Simulation summary

WTiO4 in P21, (001) surface, 5.1 Å film; r2SCAN+rVV10; computed band gap: 0.6 eV
Y5Ga4 in C2/m; PBEsol; formation energy per atom: -0.6 eV per atom
Mg<sub>2</sub>InSbO<sub>6</sub> in R3, bismuth-for-antimony substitution (Bi<sub>Sb</sub>), x_Bi = 25%; DD-PBE0; computed largest eigenvalue gap in the neighborhood of the Fermi level: 4.465 eV; computed ε(lowest unoccupied) − ε(highest occupied): 4.465 eV
HgZn<sub>7</sub>SeTe<sub>7</sub> in Pm, iodine-for-tellurium substitution (I<sub>Te</sub>) (site 3 of 7), 1-in-14 replacement; PBEsol; substitutional energy: 0.7 eV